crystal & case & method & remark & result \\
\hline
(0001)-oriented Ru with a (2×2) superstructure of hcp-bound O (one O per four surface Ru atoms) & reaction Ru(tmm)(CO)3 → C7H5O3Ru* + H* (by C-H scission, on the surface's metal atoms; Ru(tmm)(CO)3 = tricarbonyl(trimethylenemethane)ruthenium) at a full inhibitor layer of aniline (bound by aniline → C6H6N* + ½ H2; 4.0 per nm²), 1.76 nm² surface unit cell & r2SCAN+rVV10 & not checked against measurements; includes a rearrangement of the surface; the inhibitors move aside, over an unknown barrier & energy change of reaction from isolated reactants to adsorbed products 1.42 eV \\
clean (110) facet of W & Mo(CO)6 adsorbed on a full inhibitor layer of benzenethiol (bound by PhSH → C6H5S* + ½ H2; 2.0 per nm²), less one molecule per cell,, 1.48 nm² surface unit cell & optB88-vdW//r2SCAN+rVV10 & not checked against measurements; the adsorbed molecule has taken so much charge that it has all but reacted & molecular E_ads, negative for exothermic adsorption -4.57 eV \\
α-cristobalite SiO₂(101) slab terminated with chlorine at 4.9 atoms/nm² & reaction Cl* + RuO4 → RuO4Cl* (bound by one of its O in the place of that Cl), 1.63 nm² surface unit cell & r2SCAN+rVV10 & - & net Bader charge of the reacting Si atom at the TS 3.30 e; net Bader charge of the reacting Cl atom at the TS -0.67 e; net Bader charge of the reacting Ru atom at the TS 2.41 e; net Bader charge of the reacting O atom at the TS -0.95 e \\
TiN (100), bare & tricarbonyl(cycloheptatriene)molybdenum adsorbed on a full inhibitor layer of bis(dimethylamino)dimethylsilane (bound by SiMe2(NMe2)2 → SiC4H12N* + C2H6N*; 1.1 per nm²), 1.78 nm² surface unit cell & transition-state theory on r2SCAN+rVV10 & not checked against measurements; with estimated vibrations & log10 of the pre-exponential for desorption of the adsorbed molecule without reaction, in s⁻¹, at 250 °C 20.2 \\
aminated monoclinic HfO2(001), with 3.8 bridging NH2 and 3.8 bridging OH per nm² & reaction N-H* + HfCl4 → N-HfCl3* + HCl at a full inhibitor layer of aniline (bound by aniline + NH2* → C6H6N* + NH3; 3.8 per nm²), less one molecule per cell,, 1.06 nm² cell, gas at 10 Pa & transition-state theory on ωB97M-V//r2SCAN+rVV10 & not checked against measurements; the slab has a lower form; with estimated vibrations & lg(r_net / s⁻¹) per site, competing pathways excluded, T = 150 °C -3.3; lg(r_net / s⁻¹) per site, competing pathways excluded, T = 250 °C -0.2; lg(r_net / s⁻¹) per site, competing pathways excluded, T = 350 °C 1.9 \\
Cu(100) surface with a c(2×2) half layer of Cl in fourfold hollows & reaction Ru(tmm)(CO)3 → Ru(tmm)(CO)2* + CO* (and then CO leaves to the gas; Ru(tmm)(CO)3 = tricarbonyl(trimethylenemethane)ruthenium), surface cell area 1.01 nm², p = 10 Pa & transition-state theory on optB88-vdW//r2SCAN+rVV10 & not checked against measurements & E_a for desorption of the gaseous product (Arrhenius, 250 °C) 0.60 eV; log10 of the rate coefficient for desorption of the gaseous product in s⁻¹ at 250 °C 9.9 \\